Computed values

PbZnTe2 (R-3m, No. 166), at 4 gigapascals | SCAN | electronic DOS in a window of about ±0.2 eV centered on the Fermi energy: 0.189 states/eV per atom | average band velocity magnitude at EF: 6.543 10⁵ m/s
In (Pm-3m, No. 221) | LDA (VWN) | electronic DOS in a window of about ±0.2 eV centered on the Fermi energy: 0.533 states/eV per atom | average band velocity magnitude at EF: 13.56 10⁵ m/s
TiOCl (Pmmn), -3% biaxial strain in the (001) plane | r²SCAN | electronic DOS in a window of about ±0.2 eV centered on the Fermi energy: 0.519 states/eV per atom
CuSn4 (Ccce, No. 68), biaxially strained by +3% in the (010) plane | r²SCAN+D3(BJ) (remark: doubtful) | electronic DOS in a window of about ±0.2 eV centered on the Fermi energy: 0.448 states/eV per atom | strain energy Es: 14.27 meV/atom
SbNbO4 (P-4m2) | GGA-PBEsol | electronic DOS in a window of about ±0.2 eV centered on the Fermi energy: 0.209 states/eV per atom
CdSnSeTe (P3m1, No. 156) | GGA-PBE | electronic DOS in a window of about ±0.2 eV centered on the Fermi energy: 0.059 states/eV per atom
HfCoNiSi2 (I-4m2, No. 119), biaxially strained by +3.6% in the (110) plane | RPBE | electronic DOS in a window of about ±0.2 eV centered on the Fermi energy: 0.625 states/eV per atom | spin polarization around the Fermi energy: 2.85 % | largest local spin magnetic moment μ_spin: 0.399 μB
Pt6PbSi2 (P-62m, No. 189), cell parameters taken from Pt6GeSi2 | optB88-vdW | electronic DOS in a window of about ±0.2 eV centered on the Fermi energy: 0.209 states/eV per atom
Ni5Zn4Ga (P4/m, No. 83), under uniaxial strain of -3.6% in the [001] direction, other dimensions fixed | r²SCAN | electronic DOS in a window of about ±0.2 eV centered on the Fermi energy: 0.407 states/eV per atom | strain energy Es: 11.56 meV/atom | σ_uniaxial (tensile > 0): -9.692 GPa
Ba (Fm-3m) | GGA-PBEsol | electronic DOS in a window of about ±0.2 eV centered on the Fermi energy: 1.670 states/eV per atom | average band velocity magnitude at EF: 2.410 10⁵ m/s | Drude plasma energy ħω_p averaged over directions: 2.420 eV | direction-averaged ρλ: 25.64 10⁻¹⁶ Ω m²
Sr2TiCrO6 (P4/mmm, No. 123), biaxially strained by -0.75% in the (001) plane | GGA-PBE | electronic DOS in a window of about ±0.2 eV centered on the Fermi energy: 0.307 states/eV per atom | spin polarization around the Fermi energy: 99.54 % | largest local spin magnetic moment μ_spin: 1.849 μB | strain energy Es: 1.457 meV/atom | average of the two in-plane principal stresses (tension taken as positive): -2.588 GPa
NiZn (P4/mmm, No. 123), cell parameters taken from PdZn | MS2 | electronic DOS in a window of about ±0.2 eV centered on the Fermi energy: 0.360 states/eV per atom | average band velocity magnitude at EF: 6.198 10⁵ m/s | largest local spin magnetic moment μ_spin: 0.000 μB